Relaxed structures from a DFT study of Ti on Ge's site at the 90° Shockley partial in Ge (Fd-3m)

They can include metastable forms and reference structures, such as a clean host or a free molecule. Learned potentials proposed many of the starting structures, and made any amorphous part.

The defect in the dipole's cell (Ge575Ti, charge -1, net moment 1 μB), relaxed in r2SCAN:
576
Lattice="19.6782 -19.7375 0.0104 21.9969 19.7375 -0.0297 0 0 16.0607" pbc="T T T"
Ge 20.499 -16.858 0.024
Ge 22.781 -16.024 0.018
Ge 15.738 -13.557 0.018
Ge 22.69 -13.568 0.011
Ge 18.055 -12.734 0.016
Ge 24.968 -12.707 0.006
Ge 11.014 -10.286 0.016
Ge 18.025 -10.265 0.011
Ge 24.937 -10.268 0
Ge 20.347 -9.448 0.006
Ge 20.38 -6.984 0.006
Ge 29.546 -6.262 -0.004
Ge 15.736 -6.152 0.002
Ge 22.705 -6.162 0
Ge 8.61 -6.145 0.012
Ge 29.546 -3.841 -0.002
Ge 36.271 -3.754 0.016
Ge 8.524 -3.669 0.001
Ge 15.839 -3.684 0.001
Ge 22.818 -3.7 -0.001
Ge 31.835 -3.056 0.012
Ge 3.819 -2.88 0.027
Ge 18.212 -2.874 -0.001
Ge 25.15 -2.876 -0.01
Ge 18.534 -0.422 0.007
Ge 38.207 -0.427 0.025
Ge 1.117 0.413 0.049
Ge 20.873 0.417 -0.011
Ge 7.674 2.914 -0.003
Ge 21.169 2.87 -0.001
Ge 35.512 2.852 0.028
Ge 14.363 3.018 0.015
Ge 23.521 3.694 0.002
Ge 37.821 3.71 0
Ge 16.666 3.767 0.001
Ge 30.676 6.078 0.005
Ge 16.724 6.204 0.002
Ge 23.621 6.156 -0.002
Ge 19.029 7.01 -0.003
Ge 25.967 6.96 0.004
Ge 33.015 6.952 -0.004
Ge 25.988 9.432 -0.001
Ge 19.044 9.459 0.001
Ge 14.45 10.264 0.014
Ge 21.349 10.283 -0.006
Ge 28.321 10.252 0.011
Ge 14.411 12.699 0.044
Ge 21.306 12.742 -0.004
Ge 28.289 12.732 -0.001
Ge 16.691 13.539 0
Ge 23.613 13.562 -0.006
Ge 23.511 16.023 -0.004
Ge 18.855 16.849 0.002
Ge 3.485 -0.417 0.091
Ge 7.947 0.446 0.076
Ge 35.85 0.378 0.061
Ge 30.687 3.576 0.062
Ge 31.881 -0.647 0.272
Ge 13.927 0.641 0.274
Ge 11.607 0.648 1.305
Ge 11.046 3 1.841
Ge 12.198 -6.081 1.945
Ge 12.234 -3.576 1.876
Ge 24.375 0.392 1.93
Ge 8.716 7.062 1.935
Ge 17.039 -16.845 2.032
Ge 19.335 -16.013 2.031
Ge 19.235 -13.555 2.023
Ge 26.124 -13.532 1.999
Ge 14.539 -12.747 2.025
Ge 21.537 -12.732 2.017
Ge 14.523 -10.264 2.014
Ge 21.504 -10.274 2.012
Ge 28.374 -10.255 1.977
Ge 30.687 -9.501 1.998
Ge 9.843 -9.437 2.028
Ge 16.856 -9.441 2.021
Ge 23.807 -9.442 2.01
Ge 30.669 -7.084 2.002
Ge 16.886 -6.967 2.022
Ge 23.839 -6.99 2.007
Ge 9.844 -6.927 2.015
Ge 19.229 -6.16 2.015
Ge 26.149 -6.174 1.995
Ge 5.027 -3.691 2.039
Ge 19.338 -3.694 2.017
Ge 26.252 -3.721 1.993
Ge 21.688 -2.871 2.003
Ge 28.562 -2.911 2.016
Ge 35.136 -2.908 2.019
Ge 7.349 -2.829 2.047
Ge 14.68 -2.815 1.986
Ge 29.276 -0.53 2.003
Ge 34.508 -0.517 1.953
Ge 21.994 -0.418 1.986
Ge 17.498 0.425 2.035
Ge 39.341 0.425 2.007
Ge 31.902 2.676 2.03
Ge 24.692 2.847 1.989
Ge 4.262 2.884 2.019
Ge 17.728 2.882 2.011
Ge 27.1 3.611 1.987
Ge 34.224 3.646 2.014
Ge 20.051 3.706 2.007
Ge 6.508 3.764 1.982
Ge 13.276 3.897 1.995
Ge 27.15 6.1 1.994
Ge 34.212 6.127 2.002
Ge 20.152 6.164 2.003
Ge 13.301 6.302 2.006
Ge 29.513 6.9 2.032
Ge 15.609 7.041 2.008
Ge 22.474 6.991 2.002
Ge 29.516 9.41 2.014
Ge 15.605 9.47 2.017
Ge 22.501 9.454 2.003
Ge 17.897 10.29 2.006
Ge 24.824 10.274 2.002
Ge 17.849 12.736 2.007
Ge 24.791 12.742 2.003
Ge 20.138 13.563 2.002
Ge 27.112 13.576 2.005
Ge 20.029 16.015 1.999
Ge 22.313 16.848 1.999
Ge 21.994 19.311 2.012
Ge 32.934 -6.23 2.07
Ge 32.888 -3.788 2.097
Ge 15.183 -0.384 2.083
Ge 4.662 0.432 2.097
Ge 7.078 -0.358 2.201
Ti 31.889 0.155 2.58
Ge 11.743 -0.357 3.61
Ge 11.129 -2.765 3.911
Ge 25.442 -0.432 3.949
Ge 27.808 0.307 3.854
Ge 35.808 0.39 3.904
Ge 9.889 3.851 3.862
Ge 9.875 6.274 3.919
Ge 20.509 -16.85 4.039
Ge 22.789 -16.011 4.036
Ge 15.741 -13.564 4.029
Ge 22.691 -13.56 4.025
Ge 18.058 -12.739 4.03
Ge 24.979 -12.73 4.016
Ge 11.01 -10.298 4.034
Ge 18.029 -10.273 4.024
Ge 24.941 -10.286 4.013
Ge 20.349 -9.454 4.02
Ge 27.234 -9.465 3.994
Ge 13.339 -9.421 4.013
Ge 20.383 -6.992 4.016
Ge 27.238 -7.037 4.004
Ge 13.353 -6.918 3.989
Ge 29.548 -6.298 4.011
Ge 22.702 -6.164 4.011
Ge 8.681 -6.057 4.033
Ge 15.716 -6.125 4.027
Ge 29.572 -3.893 4.004
Ge 22.815 -3.706 4.004
Ge 36.288 -3.735 4.022
Ge 15.792 -3.645 4.033
Ge 8.666 -3.535 4.026
Ge 3.789 -2.889 4.035
Ge 18.188 -2.86 4.025
Ge 25.139 -2.883 3.993
Ge 3.463 -0.424 4.044
Ge 38.198 -0.421 3.986
Ge 1.132 0.423 4.023
Ge 20.885 0.415 4.023
Ge 28.232 2.757 4.017
Ge 14.299 2.907 3.978
Ge 21.181 2.871 4.008
Ge 35.51 2.863 3.995
Ge 7.623 3.013 4.016
Ge 16.612 3.713 4.013
Ge 23.535 3.69 3.991
Ge 37.825 3.706 4.007
Ge 16.702 6.167 4.012
Ge 23.634 6.159 4
Ge 33.009 6.934 4.014
Ge 19.012 6.987 4.008
Ge 25.983 6.965 3.993
Ge 12.163 7.069 4.011
Ge 19.033 9.44 4.006
Ge 26.007 9.448 4.001
Ge 12.152 9.487 4.015
Ge 14.456 10.269 4.024
Ge 21.338 10.271 4.009
Ge 28.346 10.286 4.009
Ge 14.424 12.698 4.042
Ge 21.296 12.73 4.008
Ge 28.337 12.785 4.005
Ge 16.697 13.553 4.013
Ge 23.601 13.552 4.007
Ge 23.491 16.011 4.004
Ge 18.872 16.857 4.003
Ge 31.767 -2.888 4.138
Ge 18.511 -0.408 4.08
Ge 14.039 0.446 4.062
Ge 30.693 3.482 4.069
Ge 30.677 6.019 4.054
Ge 8.047 0.625 4.304
Ge 31.09 -0.55 4.892
Ge 10.358 0.637 5.345
Ge 28.823 -0.678 5.837
Ge 10.925 2.978 5.87
Ge 17.025 -16.854 6.05
Ge 19.326 -16.025 6.049
Ge 19.228 -13.565 6.041
Ge 26.125 -13.513 6.038
Ge 14.556 -12.735 6.035
Ge 21.531 -12.743 6.036
Ge 14.53 -10.258 6.018
Ge 21.492 -10.287 6.031
Ge 28.387 -10.26 5.995
Ge 23.794 -9.464 6.02
Ge 30.687 -9.462 6.03
Ge 9.838 -9.442 6.039
Ge 16.863 -9.442 6.028
Ge 16.893 -6.973 6.023
Ge 23.81 -7.019 6.021
Ge 30.682 -7.042 6.036
Ge 9.841 -6.937 6.038
Ge 19.235 -6.164 6.022
Ge 26.112 -6.219 6.012
Ge 12.19 -6.088 6.012
Ge 26.166 -3.788 6.013
Ge 5.008 -3.713 6.031
Ge 19.348 -3.702 6.018
Ge 12.219 -3.585 5.987
Ge 28.467 -3.064 6
Ge 21.697 -2.873 6.012
Ge 35.164 -2.899 6.032
Ge 7.31 -2.824 6.022
Ge 22.011 -0.421 6.013
Ge 34.897 -0.429 6
Ge 24.356 0.412 5.971
Ge 39.361 0.42 5.988
Ge 4.269 2.898 6.033
Ge 17.715 2.874 6.022
Ge 24.662 2.865 6.006
Ge 13.237 3.739 5.995
Ge 20.049 3.698 6.012
Ge 27.044 3.657 5.986
Ge 34.322 3.67 6.038
Ge 6.521 3.789 6.044
Ge 27.129 6.133 6.008
Ge 34.235 6.146 6.02
Ge 13.271 6.185 6
Ge 20.15 6.16 6.014
Ge 29.486 6.934 6.022
Ge 8.734 7.044 5.954
Ge 15.575 6.996 6.017
Ge 22.477 6.98 6.009
Ge 15.589 9.439 6.025
Ge 22.5 9.444 6.012
Ge 29.505 9.431 6.018
Ge 17.89 10.259 6.011
Ge 24.824 10.259 6.01
Ge 17.853 12.705 6.005
Ge 24.785 12.728 6.01
Ge 20.138 13.558 6.014
Ge 27.104 13.557 6.011
Ge 20.038 16.016 6.01
Ge 22.324 16.851 6.014
Ge 22.04 19.32 6.008
Ge 32.968 -6.231 6.062
Ge 32.937 -3.801 6.079
Ge 14.634 -2.813 6.066
Ge 6.798 -0.386 6.133
Ge 4.493 0.43 6.075
Ge 17.33 0.43 6.09
Ge 32.007 2.783 6.139
Ge 14.902 -0.346 6.201
Ge 32.616 0.37 6.516
Ge 10.224 -0.391 7.625
Ge 10.847 -2.803 7.919
Ge 27.867 0.345 7.879
Ge 9.891 3.837 7.911
Ge 15.737 -13.562 8.049
Ge 22.698 -13.561 8.043
Ge 18.055 -12.735 8.049
Ge 24.976 -12.697 8.038
Ge 11.008 -10.297 8.05
Ge 18.022 -10.268 8.042
Ge 24.948 -10.254 8.031
Ge 13.344 -9.452 8.027
Ge 20.343 -9.45 8.038
Ge 27.25 -9.438 8.004
Ge 13.377 -6.963 8.003
Ge 20.372 -6.988 8.037
Ge 27.268 -6.999 8.017
Ge 15.732 -6.156 8.032
Ge 22.695 -6.166 8.03
Ge 29.577 -6.2 8.04
Ge 8.607 -6.144 8.042
Ge 29.611 -3.756 8.045
Ge 36.314 -3.791 8.011
Ge 8.521 -3.668 8.032
Ge 15.837 -3.686 8.031
Ge 22.798 -3.704 8.03
Ge 18.21 -2.876 8.027
Ge 25.127 -2.884 8.017
Ge 18.537 -0.424 8.032
Ge 25.475 -0.434 7.962
Ge 38.33 -0.431 8.019
Ge 20.878 0.416 8.006
Ge 36.023 0.379 7.988
Ge 28.206 2.807 7.982
Ge 35.527 2.823 8.049
Ge 7.673 2.914 8.027
Ge 21.167 2.87 8.024
Ge 14.366 3.016 8.043
Ge 23.519 3.694 8.016
Ge 37.828 3.709 8.04
Ge 16.669 3.765 8.027
Ge 30.649 6.085 8.035
Ge 16.726 6.202 8.024
Ge 23.62 6.157 8.022
Ge 9.868 6.258 7.962
Ge 32.999 6.934 8.023
Ge 12.167 7.031 8.002
Ge 19.032 7.01 8.023
Ge 25.965 6.959 8.02
Ge 25.985 9.432 8.024
Ge 12.16 9.451 8.007
Ge 19.045 9.46 8.024
Ge 28.319 10.249 8.029
Ge 14.456 10.26 8.034
Ge 21.351 10.28 8.021
Ge 21.307 12.738 8.021
Ge 28.286 12.731 8.024
Ge 16.714 13.513 8.013
Ge 23.614 13.56 8.021
Ge 23.511 16.021 8.022
Ge 18.886 16.838 8.022
Ge 20.508 -16.854 8.057
Ge 22.788 -16.019 8.051
Ge 31.92 -2.977 8.145
Ge 3.819 -2.881 8.055
Ge 3.492 -0.416 8.124
Ge 1.131 0.416 8.084
Ge 7.943 0.446 8.109
Ge 30.623 3.584 8.051
Ge 14.426 12.694 8.056
Ge 13.932 0.639 8.303
Ge 32.506 -0.655 8.758
Ge 11.61 0.646 9.333
Ge 34.79 -0.634 9.831
Ge 12.234 -3.575 9.906
Ge 11.048 2.998 9.87
Ge 26.125 -13.534 10.029
Ge 21.537 -12.734 10.048
Ge 14.5 -10.297 10.044
Ge 21.502 -10.276 10.041
Ge 28.376 -10.258 10.007
Ge 30.69 -9.509 10.023
Ge 23.805 -9.443 10.04
Ge 30.68 -7.093 10.026
Ge 23.83 -6.992 10.036
Ge 9.842 -6.925 10.044
Ge 19.217 -6.17 10.046
Ge 26.139 -6.176 10.024
Ge 12.197 -6.08 9.975
Ge 19.324 -3.701 10.049
Ge 26.225 -3.723 10.025
Ge 35.218 -3.028 10.047
Ge 21.671 -2.876 10.035
Ge 14.682 -2.814 10.017
Ge 28.761 -0.46 9.979
Ge 21.961 -0.419 10.024
Ge 24.325 0.406 9.977
Ge 39.362 0.42 10.047
Ge 17.731 2.884 10.041
Ge 24.662 2.858 10.022
Ge 34.17 3.525 10.039
Ge 27.058 3.639 10.019
Ge 20.056 3.706 10.038
Ge 6.509 3.762 10.014
Ge 13.278 3.894 10.023
Ge 27.132 6.122 10.026
Ge 34.158 6.05 10.029
Ge 20.152 6.166 10.034
Ge 13.304 6.297 10.033
Ge 15.614 7.032 10.033
Ge 22.477 6.988 10.033
Ge 8.717 7.059 9.964
Ge 29.506 9.427 10.041
Ge 15.613 9.459 10.036
Ge 22.499 9.453 10.034
Ge 17.904 10.282 10.035
Ge 24.824 10.27 10.033
Ge 17.859 12.726 10.036
Ge 24.788 12.74 10.035
Ge 20.147 13.556 10.033
Ge 27.11 13.574 10.034
Ge 20.041 16.007 10.03
Ge 22.321 16.845 10.031
Ge 17.048 -16.852 10.065
Ge 19.341 -16.015 10.064
Ge 19.235 -13.558 10.053
Ge 14.503 -12.795 10.054
Ge 16.839 -9.463 10.051
Ge 9.838 -9.435 10.057
Ge 16.873 -6.982 10.052
Ge 32.968 -6.299 10.107
Ge 32.955 -3.881 10.138
Ge 5.022 -3.693 10.069
Ge 28.537 -2.925 10.054
Ge 7.346 -2.829 10.078
Ge 15.19 -0.383 10.114
Ge 4.655 0.429 10.136
Ge 17.509 0.425 10.066
Ge 31.699 2.766 10.128
Ge 4.263 2.882 10.052
Ge 29.492 6.925 10.058
Ge 22.009 19.308 10.051
Ge 7.073 -0.359 10.235
Ge 31.044 0.363 10.372
Ge 11.746 -0.356 11.639
Ge 11.129 -2.763 11.941
Ge 35.764 0.35 11.926
Ge 9.89 3.846 11.891
Ge 9.875 6.268 11.947
Ge 24.976 -12.736 12.046
Ge 24.936 -10.293 12.042
Ge 20.342 -9.461 12.049
Ge 27.228 -9.477 12.021
Ge 13.335 -9.426 12.042
Ge 27.226 -7.051 12.03
Ge 20.374 -6.999 12.046
Ge 13.351 -6.92 12.018
Ge 29.536 -6.326 12.026
Ge 22.693 -6.169 12.041
Ge 29.556 -3.923 12.032
Ge 22.797 -3.71 12.036
Ge 25.117 -2.889 12.028
Ge 25.353 -0.43 12.017
Ge 38.17 -0.436 12.001
Ge 27.671 0.367 11.988
Ge 35.487 2.825 12.025
Ge 14.302 2.908 12.009
Ge 21.18 2.872 12.046
Ge 7.623 3.009 12.047
Ge 16.615 3.714 12.044
Ge 23.534 3.692 12.041
Ge 37.808 3.686 12.029
Ge 16.703 6.169 12.044
Ge 23.631 6.161 12.039
Ge 32.999 6.927 12.045
Ge 19.013 6.988 12.042
Ge 25.979 6.967 12.04
Ge 12.163 7.059 12.038
Ge 19.032 9.442 12.044
Ge 12.155 9.474 12.04
Ge 26.005 9.45 12.038
Ge 21.338 10.27 12.044
Ge 28.341 10.292 12.044
Ge 21.295 12.73 12.046
Ge 28.334 12.79 12.037
Ge 23.6 13.55 12.042
Ge 23.488 16.009 12.042
Ge 18.889 16.847 12.039
Ge 20.509 -16.855 12.073
Ge 22.788 -16.016 12.068
Ge 15.727 -13.582 12.056
Ge 22.689 -13.565 12.056
Ge 18.047 -12.751 12.057
Ge 11.007 -10.301 12.059
Ge 18.021 -10.283 12.053
Ge 8.679 -6.054 12.063
Ge 15.714 -6.128 12.058
Ge 36.323 -3.775 12.082
Ge 15.791 -3.646 12.065
Ge 8.665 -3.533 12.056
Ge 31.787 -3.031 12.137
Ge 3.787 -2.892 12.07
Ge 18.186 -2.861 12.06
Ge 3.452 -0.428 12.086
Ge 18.512 -0.407 12.121
Ge 1.116 0.417 12.076
Ge 14.042 0.446 12.092
Ge 20.889 0.416 12.076
Ge 28.167 2.803 12.065
Ge 30.643 6.087 12.099
Ge 14.469 10.227 12.054
Ge 14.45 12.644 12.077
Ge 16.713 13.521 12.057
Ge 30.603 3.587 12.16
Ge 8.048 0.621 12.335
Ge 31.196 -0.68 12.6
Ge 10.361 0.636 13.375
Ge 28.944 -0.661 13.79
Ge 10.926 2.977 13.901
Ge 14.529 -10.259 14.047
Ge 28.38 -10.273 14.023
Ge 23.793 -9.464 14.049
Ge 23.811 -7.016 14.048
Ge 26.114 -6.212 14.036
Ge 12.191 -6.086 14.041
Ge 26.174 -3.775 14.036
Ge 12.22 -3.584 14.017
Ge 28.477 -3.043 14.014
Ge 34.87 -0.459 14.049
Ge 39.279 0.405 14.043
Ge 13.237 3.739 14.026
Ge 20.048 3.699 14.05
Ge 34.232 6.146 14.049
Ge 13.27 6.184 14.033
Ge 20.148 6.161 14.049
Ge 8.731 7.034 13.982
Ge 22.475 6.981 14.047
Ge 22.499 9.445 14.048
Ge 24.823 10.26 14.048
Ge 24.785 12.728 14.045
Ge 27.104 13.557 14.046
Ge 17.01 -16.861 14.077
Ge 19.315 -16.032 14.075
Ge 19.222 -13.571 14.069
Ge 26.121 -13.519 14.068
Ge 14.554 -12.738 14.062
Ge 21.526 -12.747 14.064
Ge 21.49 -10.289 14.059
Ge 30.682 -9.483 14.053
Ge 9.839 -9.439 14.068
Ge 16.862 -9.444 14.058
Ge 30.671 -7.068 14.053
Ge 16.894 -6.974 14.053
Ge 9.842 -6.935 14.065
Ge 32.972 -6.3 14.079
Ge 19.236 -6.164 14.054
Ge 32.936 -3.889 14.087
Ge 5.008 -3.714 14.065
Ge 19.348 -3.702 14.052
Ge 21.697 -2.873 14.051
Ge 35.142 -2.927 14.062
Ge 7.311 -2.825 14.054
Ge 14.634 -2.812 14.098
Ge 22.019 -0.421 14.074
Ge 4.494 0.427 14.108
Ge 17.328 0.432 14.126
Ge 24.37 0.408 14.073
Ge 31.983 2.813 14.131
Ge 4.268 2.894 14.064
Ge 17.714 2.877 14.056
Ge 24.665 2.864 14.059
Ge 27.048 3.656 14.079
Ge 34.311 3.669 14.061
Ge 6.519 3.785 14.074
Ge 27.13 6.134 14.059
Ge 15.576 6.991 14.055
Ge 29.479 6.959 14.084
Ge 15.59 9.431 14.07
Ge 29.501 9.448 14.059
Ge 17.889 10.259 14.055
Ge 17.85 12.706 14.063
Ge 20.133 13.562 14.054
Ge 20.033 16.021 14.059
Ge 22.319 16.851 14.054
Ge 21.988 19.316 14.053
Ge 6.799 -0.388 14.165
Ge 14.9 -0.344 14.233
Ge 32.563 0.386 14.242
Ge 10.227 -0.391 15.655
Ge 10.848 -2.804 15.949
Ge 9.891 3.837 15.942
Ge 27.235 -9.461 16.031
Ge 13.381 -6.957 16.031
Ge 27.242 -7.029 16.043
Ge 25.614 -0.44 16.012
Ge 28.104 0.265 16.002
Ge 28.281 2.758 16.032
Ge 9.866 6.259 15.993
Ge 12.165 7.034 16.035
Ge 12.155 9.454 16.04
Ge 13.351 -9.443 16.057
